Calculated properties

compound; space group; case; functional; remark; highest Γ-point phonon frequency [cm⁻¹]
Sr2LaFeO6; Fm-3m; -; r²SCAN; "not the ground state; without LO-TO splitting"; 759
CdZn3Se3Te; Cm; -1.5% uniaxial strain along [001]; Stillinger-Weber (force field); without LO-TO splitting; 320
CdBeSe2; Cm; -; r²SCAN; without LO-TO splitting; 495
CdZrGeO5; C2/c; -; HISS; without LO-TO splitting; 897
Ba6InGaO10; I-42m; +3% biaxial strain in the (001) plane, other dimensions held; CHGNet 0.3.0 (machine-learned potential); without LO-TO splitting; 528
WMnFeAl; F-43m; -; MACE-MPA-0 (machine-learned potential); without LO-TO splitting; 342
Cu3O; P-31m; at 3 GPa; SevenNet-l3i5 (machine-learned potential); "doubtful: it relaxed to a cell whose proportions differ from the given one's by over 8%; without LO-TO splitting"; 378
Y10PN; P2/m; +3% biaxial strain in the (001) plane; PET-OMat-S (machine-learned potential); without LO-TO splitting; 352